{"compound": "monoclinic ZrO2", "space_group": "P21/c", "system": "Nb on Zr's site next to interstitial H, charge 0, C1 symmetry, local vibrational mode: the 3rd highest of 3", "method": "RPBE at r2SCAN's lattice", "harmonic wavenumber ν̃ [cm-1]": 960}
{"compound": "amorphous Al2O3 with 7.2 OH/nm²", "system": "H2 adsorbed on a full inhibitor layer of chlorotrimethylsilane (bound by SiMe3Cl + H* → SiC3H9* + HCl; 2.7 per nm²), 1.11 nm² of surface per supercell", "method": "HSE06-D3(BJ)//r2SCAN+rVV10", "remark": "r2SCAN+rVV10 missed its lab check on layers' densities and losses; one patch of a glass that a learned potential made; the slab has a lower form", "non-dissociative adsorption energy (negative if bound) [eV]": -0.08}
{"compound": "NaCl-type AlN with In substituting 50% of the cations", "system": "zero pressure, one Al24In24N48 SQS", "method": "DFT (LDA)", "remark": "the same calculation in r2SCAN+rVV10 missed its lab check", "energy difference from the wurtzite phase, E − E_wurtzite [meV per formula unit]": 490.8}
{"compound": "gas-phase dissociative ionization e⁻ + Mo(NtBu)2(NMe2)2 → Mo(NtBu)(NMe2)2 + NtBu⁺ (rearranged) + 2 e⁻", "method": "B2GP-PLYP-D3(BJ)//ωB97X-D3(BJ)", "remark": "not checked against measurements; a ground state's spin is unsure", "thermochemical onset at 0 K [eV]": 11.30}
{"compound": "AlN(0001) with NH2 (θ = 3/4) and NH3 (θ = 1/4) coadsorbed on separate top-layer Al atoms", "system": "Cl atom (in Cl5Si2; bonded to Si; one of 5 alike) of reacted Si2Cl6 (split into Cl5H2NSi2 (with NH2 from the slab, with no bond to the surface) and Cl (on Al)), at a coverage of 1.00/nm²", "method": "PBEsol ΔSCF on r2SCAN+rVV10 geometries", "remark": "its lab check passed, but had no case like this; the slab has an unscreened polarization field; the slab's own field lowers the top's lines by roughly 0.55 eV against the substrate's; other products may be lower", "Cl 2p3/2 BE (vs. E_vac of the adsorbate-free surface, one-point calibration to experiment) [eV]": 204.53}
{"compound": "an isolated pair of neutral Co and Zn atoms", "system": "lowest electronic state found, the interaction energy over the bare nuclei's repulsion", "method": "scalar-relativistic r2SCAN", "remark": "not checked against measurements; r2SCAN's free Co atom has a configuration that isn't the lowest in CCSD(T)", "Coulomb screening function at an internuclear distance of 1.5 Å": 0.00107, "Coulomb screening function at an internuclear distance of 1.6 Å": 0.000671, "Coulomb screening function at an internuclear distance of 1.8 Å": 0.000189, "Coulomb screening function at an internuclear distance of 2 Å": -4.38e-05, "Coulomb screening function at an internuclear distance of 2.2 Å": -0.000142}
{"compound": "amorphous InGaZnO4 (cooled at 270 K/ps)", "system": "O atom (of a hydroxyl; neighbours In at 2.15 Å (which has 5 O), In at 2.19 Å (6 O); H at 0.972 Å; 0.97 Å from the defect) at interstitial H (charge +1; as a hydroxyl; nearest metals Zn at 2.6 Å, In at 2.6 Å, In at 2.7 Å, Ga at 3.4 Å and Ga at 3.4 Å)", "method": "DFT (r2SCAN)", "remark": "not checked against measurements; a learned potential made the glass; without the cell's charged background, about 0.2 eV higher per unit of positive charge; with the core hole its sign may differ", "O 1s BE shift (initial state only) vs. mean O BE of the defect-free film [eV]": 1.03, "initial-state chemical shift of the O 1s XPS binding energy from the same atom's defect-free value [eV]": 1.54}
{"compound": "MoP", "space_group": "P-6m2, No. 187", "system": "Ru atom occupying a Mo lattice site (RuMo)", "method": "optB86b-vdW on r2SCAN geometries", "remark": "not checked against measurements", "E_sol(Ru), μ_Ru = E_bulk(Ru), μ_Mo = E_bulk(Mo) [eV]": 0.92}
{"compound": "dried amorphous SiO2, with strained, exposed Si and 1.4 free OH per nm²", "system": "reaction O-H* + HfCl4 → O-HfCl3* + HCl (first ligand exchange), slab model with a 1.45 nm² lateral cell", "method": "r2SCAN+rVV10", "remark": "one patch of a glass that a learned potential made", "net Bader charge of the reacting O atom at the saddle point [e]": -1.47, "net Bader charge of the reacting H atom at the saddle point [e]": 0.48, "net Bader charge of the reacting Hf atom at the saddle point [e]": 2.48, "net Bader charge of the reacting Cl atom at the saddle point [e]": -0.53}
{"compound": "CH3-covered Al/Ni-terminated NiAl(110)", "system": "slab area 0.94 × 10⁻¹⁴ cm² per cell", "method": "r2SCAN+rVV10//rev-vdW-DF2", "remark": "not checked against measurements; the surface itself rearranges; at best metastable in rev-vdW-DF2; a forced packing, past saturation", "adsorption energy per adsorbate averaged over the adlayer, 12.8 per square nanometre, negative if bound [eV]": -1.01}
{"compound": "antipolar Pbca HfO2 (001) slab in vacuum (8 cation layers)", "system": "10.0 x 5.2 x 5.0 Å reference cell for hkl, uncovered surfaces", "method": "PBEsol on r2SCAN+rVV10 geometries", "remark": "not checked against measurements", "surface energy γ (mean of both faces) [J/m²]": 1.77, "energy above the bulk monoclinic (P21/c) polymorph [meV per cation]": 401.4, "polymorph energy of the bulk from which the slab was cut, measured from the monoclinic (P21/c) bulk [meV per cation]": 42.3, "abs. face-to-face vacuum-level offset [eV]": 0.00}
{"compound": "hexagonal wurtzite Al0.67Sc0.33N(0001) slab between the Ti-terminated (111) surfaces of two TiN electrodes shorted together", "system": "8 cation planes thick, ordered alloy with zigzag chains of the rarer cation, rock-salt TiN strained to fit the film, single domain, with 1/3 N added for each outermost cation at its top interface, polarized toward the top interface, planes counted from the interface that the polarization points away from", "method": "r2SCAN+rVV10", "remark": "not checked against measurements; the electrode is strained by up to 5.6%", "DOS at the Fermi level in cation layer 7 [per eV per cation]": 0.0066, "DOS at the Fermi level in cation layer 8 [per eV per cation]": 0.073}